Calculated properties

A nitrogen atom occupying a sulfur lattice site (NS) in stibnite Sb2S3 (No. 62) (at the 4c position, 3 × Sb at ⟨d⟩ = 2.75 Å, Δμ = 0 for every species exchanged, relative to its elemental phase) was studied in r²SCAN+rVV10 with HSE06 band edges (remark: a lower state may be missing; not checked against measurements), where its formation energy (EF = Eg/2) equals 1.96 eV and its most stable charge state with the Fermi level at midgap equals -1 e.

A beryllium atom occupying a gallium lattice site (BeGa) in GaSb (μi = μi(pure element) for every species) was studied in rev-vdW-DF2 with HSE06 band edges (remark: an unsure finite-size correction; not checked against measurements), where its formation energy (EF = Eg/2) equals 0.18 eV and its most stable charge state with the Fermi level at midgap equals -1 e.

Within rev-vdW-DF2 with HSE06 band edges, a carbon atom occupying a magnesium lattice site (CMg) in ordered Mg0.75Cd0.25Te (No. 215) (ordered structure, atoms exchanged with the bulk elements) (remark: not checked against measurements) is found to have a formation energy (EF = Eg/2) of 6.47 eV and a most stable charge state with the Fermi level at midgap of 0.00 e.

A gallium atom occupying a magnesium lattice site (GaMg) in ordered Mg0.5Zn0.5O (No. 26) (ordered structure, atoms exchanged with the bulk elements) was studied in rev-vdW-DF2 with HSE06 band edges (remark: not checked against measurements), where its formation energy (EF = Eg/2) equals 0.80 eV and its most stable charge state with the Fermi level at midgap equals 1 e.

Within rev-vdW-DF2 with HSE06 band edges, an erbium atom occupying a magnesium lattice site (ErMg) in rutile MgF2 (No. 136) (μi = μi(pure element) for every species) (remark: the guest's 4f shell is frozen; not checked against measurements) is found to have a formation energy (EF = Eg/2) of -1.30 eV and a most stable charge state with the Fermi level at midgap of 1 e.

Within rev-vdW-DF2 with HSE06 band edges, the titanium interstitial (Ti_i) in ordered In0.25Al0.75P (No. 215) (ordered structure, atoms exchanged with the bulk elements) (remark: a lower state may be missing; not checked against measurements) is found to have a formation energy (EF = Eg/2) of 1.67 eV and a most stable charge state with the Fermi level at midgap of 1 e.

The silicon interstitial (Si_i) in ordered Mg0.25Zn0.75Se (No. 215) (ordered structure, atoms exchanged with the bulk elements) was studied in HSE06 (remark: a lower state may be missing; not checked against measurements), where its formation energy (EF = Eg/2) equals 3.42 eV, its most stable charge state with the Fermi level at midgap equals 2 e, its E_f(q = +2, EF = E_VBM) equals 0.79 eV, its E_f(q = +1, EF = E_VBM) equals 2.34 eV and its E_f(q = 0, EF = E_VBM) equals 3.95 eV.

The lithium interstitial (Li_i) in Y3Al5O12 garnet (μi = μi(pure element) for every species) was studied in r²SCAN with HSE06 band edges (remark: a lower state may be missing; not checked against measurements), where its formation energy (EF = Eg/2) equals -0.03 eV and its most stable charge state with the Fermi level at midgap equals 1 e.